{"formula": "CsCaCO3F", "sg": "P-6m2", "case": "on the lattice of CsSrCO3F", "xc": "PBE0", "calculated minimum direct energy gap [eV]": 6.605}
{"formula": "VGeSb", "sg": "I4mm", "case": "constrained to the VGeAs lattice", "xc": "PBEsol", "min. optical phonon freq. at Γ (imag. as negative) [cm-1]": 205.2}